Simulation summary

Fe2CoAl4 in I4/mmm; MS-B86bl (remark: doubtful: the average over energy may be far from the value at the Fermi level itself, and can even change the other way); density of states N(E) averaged over approximately EF ± 0.4 eV: 0.678 states/eV per atom